Calculated properties

Formula & Case & Theory & Remark & X-ray absorption onset E$_{onset}$ at the O K edge (0.25 Mb criterion) [eV] & Spectral centroid E$_c$ of the oxygen K-edge absorption in the range 528 to 548 eV [eV] & X-ray absorption peak energy E$_p$ (O K edge, 1st of 4 peaks) [eV] & Energy of the 2nd of 4 peaks in the O K-edge XANES [eV] & O K-edge absorption peak energy (3rd of 4 peaks) [eV] & O K-edge XANES peak energy (peak 4 of 4) [eV] \\
\hline
amorphous In-Ga mixed oxide with a molar In-to-Ga ratio of 1:1 & O atom (neighbours Ga at 1.91 Å (which has 4 O), Ga at 1.97 Å (5 O), In at 2.11 Å (5 O)), defect-free, quenched sample 7, 1 eV broadening, energy scale calibrated to ZnO's measured peak & r2SCAN with half a core hole & such values missed their lab check; a learned potential made the glass & 531.90 & 538.98 & 533.8 & 538.7 & 541.0 & 545.8 \\